* SiO2 on Si0.75Ge0.25(001) with the in-plane lattice parameter of the Si0.75Ge0.25 fixed to that of Si, Si dangling bond (backed by two Si and one Ge, a centre of the Pb family) near the interface, 0.9 Å into the Si0.75Ge0.25 from interface 1, total charge 0, reaction: Si-F + H2O → Si-OH + HF: r²SCAN (remark: one path at one site in one model; the reactants have a lower arrangement; not checked against measurements) forward barrier 0.89 eV, reaction energy (final less initial state) -0.05 eV
* near-interface Si dangling bond with three O back-bonds at SiO2/Si-strained Si0.5Ge0.5(001), 3.6 Å into the amorphous SiO2 from interface 2, total charge 0, reaction: Si-H + NH3 → Si-NH2 + H2: HSE06 (remark: one path at one site in one model; an end point may not be fully relaxed; the reactants have a lower arrangement; not checked against measurements) forward barrier 1.39 eV
* a Si dangling bond (backed by three C) near the interface of SiO2 on 4H-SiC(11-20), 0.8 Å into the 4H-SiC from interface 1, total charge 0, reaction: Si-H + H′2 → Si-H′ + HH′: r²SCAN (remark: one path at one site in one model; an end point may not be fully relaxed; the same calculation in HSE06 missed its lab check) forward barrier 2.66 eV